When Cd on Ga's site next to Ge on Ga's site in wurtzite GaN (space group P63mc) (charge +1, spin 1/2, about C1 symmetry, nucleus: Ga with 4 N at 1.93 to 1.97 Å, 5.16 Å from the atom with the most spin) is calculated with DD-PBE0 on HSE06 geometries (remark: the isotropic part lacks core polarization), the isotropic ⁶⁹Ga hyperfine coupling a is -20.2 MHz and the axial ⁶⁹Ga hyperfine coupling b (A∥ = a + 2b) is 2.80 MHz.
When the Sn_{Ga}-V_{Ga} complex in beta-Ga₂O₃ (space group No. 12) (charge -1, spin 1/2, on the Ga site with 4 O at a mean 1.84 Å and the Ga site with 4 O at a mean 1.84 Å, about Cs symmetry, nucleus: Ga with 6 O at 1.93 to 2.11 Å, 1.99 Å from the atom with the most spin, mean of 2 alike) is calculated with DFT-HSE06 (remark: this charge is never the stable one; the isotropic part lacks core polarization), the isotropic ⁶⁹Ga hyperfine coupling a is -83.7 MHz and the axial ⁶⁹Ga hyperfine coupling b (A∥ = a + 2b) is -0.75 MHz.
When the O_{As}-Si_{As} complex in cubic GaAs (charge -1, spin 1/2, about C1 symmetry, nucleus: Ga with 3 As at 2.46 to 2.47 Å, with the most spin) is calculated with DD-PBE0 on HSE06 geometries (remark: this charge is never the stable one; the isotropic part lacks core polarization), the isotropic ⁶⁹Ga hyperfine coupling a is 1545 MHz and the axial ⁶⁹Ga hyperfine coupling b (A∥ = a + 2b) is 68.2 MHz.
We ran DD-PBE0 on HSE06 geometries on the Ga_{Ge}-V_{Ge} complex in diamond-cubic Ge (at the measured lattice, charge -2, spin 1/2, about Cs symmetry, nucleus: Ga with 3 Ge at 2.43 Å, part of the defect, 3.73 Å from the atom with the most spin) (remark: probably depends on the cell's size; sensitive to the k-mesh; the isotropic part lacks core polarization) and found that its isotropic ⁶⁹Ga hyperfine coupling a is -10.5 MHz and its axial ⁶⁹Ga hyperfine coupling b (A∥ = a + 2b) is 2.53 MHz.